Simulation summary

| Compound | Symmetry | Case | Theory | Remark | Result |
|---|---|---|---|---|---|
| gaseous AlH2(OMe) | - | name: dihydrido(methoxo)aluminium | ωB97M-V//ωB97X-D3(BJ) | not checked against measurements | ionisation energy (vertical) 10.58 eV; AIE 9.79 eV; adiabatic electron affinity (EA_a) 0.01 eV; E(neutral) − E(anion) at the anion's equilibrium geometry 0.76 eV |
| the reaction CH3OH* → CH3O* + H* on Al/Co-terminated CoAl(110) | - | - | harmonic transition-state theory on rev-vdW-DF2 | this method missed its lab check on barriers | base-10 logarithm of the forward reaction rate constant in s⁻¹ at 200 °C 10.0; base-10 logarithm of the forward reaction rate constant in s⁻¹ at 300 °C 10.4; base-10 logarithm of the forward reaction rate constant in s⁻¹ at 400 °C 10.8; log₁₀(k_−1/s⁻¹), reverse step, per site with θ = 1 for each reacting adsorbate, T = 300 °C -0.5; log10 of the reaction probability per gas-surface collision at 300 °C -0.5 |
| SiH₄ on Ni/Si-terminated NiSi(111) with preadsorbed Cp (1.3 nm⁻²) | - | 1.54 nm² of surface per periodic cell | RPBE//rev-vdW-DF2 | the same calculation in rev-vdW-DF2 missed its lab check on clean surfaces; an adsorbed state may be short-lived | binding energy to the surface (negative if bound) 0.12 eV |
| SiMe3(OMe) adsorbed on amorphous SiO2 with 4.1 OH per nm² | - | coverage 0.69 × 10¹⁴ cm⁻², molecular state | RPA+rSE@PBEsol//r²SCAN+rVV10 | not checked against measurements; one small patch, and a learned potential made the glass; the surface is metastable, as it has a lower form | ΔE_ads (negative means binding) -1.00 eV |
| gas-phase addition reaction of RuO₄ with HI giving RuO₃(OH)I | - | - | r²SCAN-D4//ωB97X-D3(BJ) | not checked against measurements; a species has a lower, rearranged form | enthalpy of reaction at 298 K 55.8 kJ mol⁻¹ |
| bare RuAl(110) surface | - | surface Al atom (bonded to 6 Ru and 3 Al, and to Cl of the adsorbate; level with the adsorbate-free surface's top heavy atom) beside reacted AlCl3 (split into AlCl2 (on Ru) and Cl (on Al and Ru)), at a coverage of 1.00/nm² | RPBE ΔSCF on r²SCAN+rVV10 geometries | its lab check passed, but had no case like this; other products may be lower | binding energy offset of the aluminum 2p3/2 photoemission peak from the substrate's own peak 0.81 eV |
| β-silicon nitride | P6₃/m, hexagonal | nitrogen-site carbon neighboring silicon-site carbon, charge state +1, C1 symmetry | HSE06 at r²SCAN's lattice | the structure may be metastable in r2SCAN | mean distance from C to 3 N neighbours (for the defect's C nearest to N, 84-site cell, one k-point) 1.522 Å; carbon–carbon bond distance in the defect centre (cell of 84 sites, Brillouin zone sampled at one point) 1.694 Å |
| gas-phase reaction SbH2(SH) → SbH + H2S | - | - | CCSD(T)//PBE0-D3(BJ) | not checked against measurements; the products need a change of spin | single-step enthalpy barrier at 298 K 168.6 kJ mol⁻¹ |
| 4H-silicon carbide | P6₃mc, hexagonal | carbon-site boron neighboring carbon-site oxygen, 4H polytype, charge +1, on the C site with 4 Si at 1.89 Å and the C site with 4 Si at 1.88 to 1.90 Å, atom: B with 4 Si at 1.85 to 1.95 Å, part of the defect | r2SCAN | - | ground-state Bader charge of B -2.60 e |
| isolated neutral Ti–Ge diatomic system | - | lowest state found, E(AB) − E(A) − E(B) | scalar-relativistic ωB97M-V | not checked against measurements | interaction potential at an internuclear distance of 0.25 Å 7670.6 eV; interaction potential at an internuclear distance of 0.3 Å 4974.4 eV; interaction potential at an internuclear distance of 0.35 Å 3413.8 eV; interaction potential at an internuclear distance of 0.4 Å 2440.5 eV; interaction potential at an internuclear distance of 0.45 Å 1713.3 eV; interaction potential at an internuclear distance of 0.5 Å 1216.0 eV |
| BMe3 adsorbed on Ru(0001), with a quarter layer of O in hcp hollows (2×2) | - | coverage 0.99 × 10¹⁴ cm⁻², molecular state | r²SCAN+rVV10 | - | surface distortion energy 0.10 eV; adsorbate deformation energy 0.75 eV; interaction energy between the distorted adsorbate and distorted surface -1.66 eV; nonlocal correlation contribution to the adsorption energy (dispersion) -0.48 eV |
| vitreous Nb₂O₅ | - | one He atom, lowest-energy site in one cell, centered 2.78 Å from the nearest atom of the pristine glass, shortest contact He–O 2.81 Å | rev-vdW-DF2 on r²SCAN+rVV10 geometries | not checked against measurements; a learned potential made the glass | incorporation energy E_inc (free-gas reference, negative means bound) -0.02 eV |
| gas-phase reaction Ru(tmm)(CO)2 + SiH3NHSiH3 → RuH(N(SiH3)2)(tmm)(CO)2 | - | second reactant: a molecular model of an imide bridge; surface modeled: silicon nitride; tmm: trimethylenemethane | ωB97X-D3(BJ) | - | ΔS‡ for the triplet channel referenced to the isolated reactants (T = 298 K, p = 1 bar) -171.7 J/(mol K); ΔZPE‡ relative to separated reactants (triplet path) -17.9 kJ mol⁻¹ |
| amorphous Al2O3 with 7.2 OH per nm² | - | reaction O-H* + SiMe2(NMe2)2 → O-SiMe2(NMe2)* + HNMe2 (SiMe2(NMe2)2 = bis(dimethylamino)dimethylsilane), 1.11 nm² cell | HSE06-D3(BJ)//r²SCAN+rVV10 | not checked against measurements; one patch of a glass that a learned potential made; the gaseous product is hardly bound there; the slab has a lower form | reaction energy from the separated reactants to the adsorbed products -0.74 eV |
| the reaction WCl6(g) + 5 SiH4(g) → WSi2(s) + 3 SiCl2(g) + 10 H2(g) | - | - | r²SCAN+rVV10//rev-vdW-DF2 | this method missed its lab check, putting depositions too far uphill | ZPE-uncorrected reaction energy (electronic energies only) 0.05 eV; reaction Gibbs energy at 200 °C with all gaseous species at partial pressures of 1 bar -4.55 eV; reaction Gibbs energy at 300 °C with all gaseous species at partial pressures of 1 bar -5.41 eV; reaction Gibbs energy at 400 °C with all gaseous species at partial pressures of 1 bar -6.29 eV |
| Ti on W's site beside O on Se's site in free-standing monolayer 2H-WSe2 | - | - | rev-vdW-DF2 | not checked against measurements | E_b for neutral defects (energy released on pairing) 0.38 eV |